Calculated properties

Task: estimate the r2SCAN+rVV10 result for Mg2In12Sn10PTe23(103) (#44).
Answer: surface energy 0.37 J/m2

Task: estimate the DFT-r2SCAN result for the (131) surface of LaOs2B2 (Fddd).
Answer: surface energy 2.03 J/m2

Task: estimate the DFT-r2SCAN result for BaNb2O6(120) (#75) (remark: may be polar).
Answer: surface energy 1.04 J/m2

Q: What does DFT-r2SCAN give for the (100) surface of Pt14CuGe (P2/m)?
A: The surface energy is 1.53 J/m2.

Q: What does DFT-r2SCAN give for MnGe2O6(010) (#60)?
A: The surface energy is 1.62 J/m2.

Task: estimate the DFT-r2SCAN result for Ag3Cu4O8(201) (#2).
Answer: surface energy 0.48 J/m2

Q: What does DFT-r2SCAN give for HfN(20-21) (#194)?
A: The surface energy is 2.22 J/m2.

Q: What does DFT-r2SCAN give for Pd4Sb(20-1) (#12)?
A: The surface energy is 1.24 J/m2.